| Compound | Symmetry | System | Theory | Magnetic moment of Ta (in the lowest state) [μB] | Relaxation volume (in the lowest state) [Å³] | Shortest Ta-Si distance (in the lowest state) [Å] | Shortest Ta-W distance (in the lowest state) [Å] |
|---|---|---|---|---|---|---|---|
| tetragonal Si2W | I4/mmm, tetragonal | Ta diffusing interstitially | r2SCAN | 0.0 | 30.9 | 2.49 | 3.22 |